{"compound": "gold at the Σ3 (110) twist boundary in body-centered cubic molybdenum", "system": "0.84 nm² per solute atom", "method": "r2SCAN", "remark": "not checked against measurements", "E_seg^FS (substitutional site in bulk Mo → most stable site on either fracture surface, negative = bound) [eV]": -1.74}